DFT results

Zr(OH)3-NH2 dissolved in water, pre-attack state, target bond denoted by the dash / ωB97M-V/SMD//B3LYP-D4 / Wiberg bond order between the central Zr and the leaving N: 0.39 / IAO charge on the central Zr atom: 1.72 e / net atomic charge of the leaving N from IAO population analysis: -0.81 e / HOMO energy level (E_HOMO): -10.440 eV / LUMO energy (may be a diffuse state): 0.612 eV